First-principles data

1. gas-phase reaction Rh(MeCp)(CO)2 + H2 → RhH(CO)2 + MeCpH: ωB97M(2)//PBE0-D3(BJ) (remark: not checked against measurements; the saddle lies below the separated products; oxidative addition wasn't searched) Δ‡H (one step, 298 K, from separated reactants) 166.0 kJ/mol
2. Mo(CH$_3$)(ads) → Mo(ads) + CH$_3$(ads) on Mo(110): harmonic transition-state theory on rev-vdW-DF2 (remark: this method missed its lab check on barriers) log10(k$_1$/s⁻¹), forward step, T = 200 °C 11.8, log10(k$_1$/s⁻¹), forward step, T = 300 °C 11.9, log10(k$_1$/s⁻¹), forward step, T = 400 °C 12.0, lg(k$_{rev}$/s⁻¹) at 300 °C, site-normalised, unit coverages 8.2